SiSbAsO<sub>7</sub> in P6<sub>3</sub>, +0.8% equibiaxial strain in (11-20) by PET-MAD-S 1.6 (machine-learned potential) -> strain-induced change in total energy 0.870 meV atom⁻¹, mean in-plane stress σ<sub>∥</sub> (positive = tensile) 1.277 GPa
Zn2SSe in P63mc, +3% biaxial strain in the (0001) plane by DFT-PBE -> strain-induced change in total energy 14.54 meV atom⁻¹, mean in-plane stress σ<sub>∥</sub> (positive = tensile) 3.518 GPa
cadmium telluride (CdTe), +0.5% axial strain in the [001] direction by Stillinger-Weber (force field) -> strain-induced change in total energy 0.087 meV atom⁻¹, uniaxial stress (+ tensile, − compressive) 0.162 GPa
lithium aluminum tin oxide (LiAlSn<sub>2</sub>O<sub>6</sub>) in R3, +2.4% equibiaxial strain in (0001) by DFT-PBEsol -> strain-induced change in total energy 12.26 meV atom⁻¹, mean in-plane stress σ<sub>∥</sub> (positive = tensile) 7.855 GPa
tin oxide (SnO), isolated sheet, biaxial strain ε<sub>∥</sub> = +1% by vdW-DF-cx -> strain-induced change in total energy 0.636 meV atom⁻¹, avg. in-plane σ<sub>2D</sub> (tension > 0) 0.450 N/m
CoPd in R-3m, +0.75% biaxial strain in the (10-10) plane by EAM (force field) -> strain-induced change in total energy 1.237 meV atom⁻¹, mean in-plane stress σ<sub>∥</sub> (positive = tensile) 2.003 GPa
ordered Hf<sub>0.5</sub>Zr<sub>0.5</sub>S<sub>2</sub> in C2/m, -1% equibiaxial strain in (100) by PET-OMat-S+D3(BJ) (machine-learned potential) -> strain-induced change in total energy 2.176 meV atom⁻¹, mean in-plane stress σ<sub>∥</sub> (positive = tensile) -1.645 GPa
Al3P2As in P3m1, -2.4% biaxial strain in the (0001) plane by PW91 -> strain-induced change in total energy 14.15 meV atom⁻¹, mean in-plane stress σ<sub>∥</sub> (positive = tensile) -4.493 GPa
barium strontium titanium oxide (BaSrTi<sub>2</sub>O<sub>6</sub>) in Pm, -3% axial strain in the [100] direction by PET-OMAD-S (machine-learned potential) -> strain-induced change in total energy 4.619 meV atom⁻¹, uniaxial stress (+ tensile, − compressive) -5.098 GPa
Ta2O5 in Pmmn, -1% uniaxial strain along [001] by SevenNet-0 (machine-learned potential) -> strain-induced change in total energy 2.258 meV atom⁻¹, uniaxial stress (+ tensile, − compressive) -5.933 GPa
SnGeO2 in P4/nmm, +1.5% biaxial strain in the (001) plane by DFT (LDA) -> strain-induced change in total energy 4.709 meV atom⁻¹, mean in-plane stress σ<sub>∥</sub> (positive = tensile) 3.277 GPa
ordered Mg<sub>0.5</sub>Hg<sub>0.5</sub>S in P-4m2, (001) in-plane biaxial strain of -3.6%, no out-of-plane cell relaxation by DFT-PBE -> strain-induced change in total energy 25.27 meV atom⁻¹, mean in-plane stress σ<sub>∥</sub> (positive = tensile) -4.858 GPa
HfSnSi<sub>2</sub>O<sub>8</sub> in I-4m2, shear strain of +1.5% between the [100] and [001] directions by DFT-PBE -> strain-induced change in total energy 0.710 meV atom⁻¹, shearing stress 1.379 GPa
potassium magnesium phosphide (KMgP) in P4/nmm, -4.5% equibiaxial strain in (110) by DFT-r2SCAN -> strain-induced change in total energy 28.46 meV atom⁻¹, mean in-plane stress σ<sub>∥</sub> (positive = tensile) -4.506 GPa
PbSbAsO6 in P-31c, +1.2% biaxial strain in the (0001) plane by r2SCAN+rVV10 (remark: doubtful: it includes the strain energy of another functional's geometry) -> strain-induced change in total energy 7.583 meV atom⁻¹
matlockite-type BiOCl, +2% axial strain along [001] at fixed cross-section by DFT (LDA) -> strain-induced change in total energy 1.244 meV atom⁻¹, uniaxial stress (+ tensile, − compressive) 1.093 GPa
zirconium tin sulfide (ZrSn<sub>4</sub>S<sub>10</sub>) in P-3m1, +0.8% equibiaxial strain in (0001) by PBE+D3(BJ) -> strain-induced change in total energy 1.256 meV atom⁻¹, mean in-plane stress σ<sub>∥</sub> (positive = tensile) 1.167 GPa
ordered Hf<sub>0.5</sub>Ti<sub>0.5</sub>O<sub>2</sub> in Pmc2<sub>1</sub>, (100) in-plane biaxial strain of +1.5%, no out-of-plane cell relaxation by PET-OMAD-S (machine-learned potential) (remark: doubtful) -> strain-induced change in total energy 4.506 meV atom⁻¹, mean in-plane stress σ<sub>∥</sub> (positive = tensile) 3.063 GPa
lanthanum yttrium aluminum oxide (LaYAl<sub>2</sub>O<sub>6</sub>) in R32, +2% axial strain in the [0001] direction by PET-MAD-S 1.6 (machine-learned potential) -> strain-induced change in total energy 4.545 meV atom⁻¹, uniaxial stress (+ tensile, − compressive) 6.829 GPa
ordered CoSn<sub>0.5</sub>Si<sub>0.5</sub> in Imm2, (100) in-plane biaxial strain of -3%, no out-of-plane cell relaxation by DFT-PBE (remark: doubtful) -> strain-induced change in total energy 33.17 meV atom⁻¹
Mg3CdO4 in Pm-3m, -1% biaxial strain in the (110) plane by DFT-PBEsol -> strain-induced change in total energy 2.310 meV atom⁻¹, mean in-plane stress σ<sub>∥</sub> (positive = tensile) -3.197 GPa
zinc telluride (ZnTe) in P6<sub>3</sub>mc, -1% axial strain in the [0001] direction by Stillinger-Weber (force field) -> strain-induced change in total energy 0.521 meV atom⁻¹, uniaxial stress (+ tensile, − compressive) -0.582 GPa
tantalum niobium oxide (TaNbO<sub>5</sub>) in Pmn2<sub>1</sub>, -1.5% equibiaxial strain in (001) by DFT (LDA) (remark: doubtful) -> strain-induced change in total energy 7.542 meV atom⁻¹
zinc sulfide (ZnS) in P3m1, -2.4% equibiaxial strain in (0001) by DFT-PBE -> strain-induced change in total energy 11.58 meV atom⁻¹, mean in-plane stress σ<sub>∥</sub> (positive = tensile) -3.762 GPa
niobium arsenide (NbAs) in I4<sub>1</sub>md, +3.6% axial strain in the [001] direction by DFT-PBEsol -> strain-induced change in total energy 10.47 meV atom⁻¹, uniaxial stress (+ tensile, − compressive) 5.464 GPa
sodium manganese oxide (NaMnO<sub>2</sub>) in P-1, +0.5% axial strain in the [001] direction by DFT-r2SCAN (remark: doubtful: it includes the strain energy of another functional's geometry) -> strain-induced change in total energy 0.779 meV atom⁻¹
ordered Hf<sub>0.75</sub>Zr<sub>0.25</sub>O<sub>2</sub> in Amm2, +0.8% equibiaxial strain in (001) by MACE-MPA-0+D3(BJ) (machine-learned potential) -> strain-induced change in total energy 2.582 meV atom⁻¹, mean in-plane stress σ<sub>∥</sub> (positive = tensile) 4.545 GPa
GeSi3O8 in Cmmm, -0.8% biaxial strain in the (001) plane by rigid-ion Morse (force field) -> strain-induced change in total energy 1.513 meV atom⁻¹, mean in-plane stress σ<sub>∥</sub> (positive = tensile) -3.606 GPa
EuZnAlP2 in P21/m, +0.75% uniaxial strain along [010] by SevenNet-0 (machine-learned potential) -> strain-induced change in total energy 0.223 meV atom⁻¹, uniaxial stress (+ tensile, − compressive) 0.472 GPa
Zn2As2O7 in C2/m, +1.5% biaxial strain in the (100) plane by PET-OMat-S+D3(BJ) (machine-learned potential) -> strain-induced change in total energy 3.118 meV atom⁻¹, mean in-plane stress σ<sub>∥</sub> (positive = tensile) 2.636 GPa
thallium iodide (TlI), isolated sheet, biaxial strain ε<sub>∥</sub> = +4.5% by DFT-PBE -> strain-induced change in total energy 17.35 meV atom⁻¹, avg. in-plane σ<sub>2D</sub> (tension > 0) 0.835 N/m
ordered Cd<sub>0.5</sub>Zn<sub>0.5</sub>Se in P-4m2, +3% equibiaxial strain in (001) by MACE-MPA-0 (machine-learned potential) -> strain-induced change in total energy 6.575 meV atom⁻¹, mean in-plane stress σ<sub>∥</sub> (positive = tensile) 1.284 GPa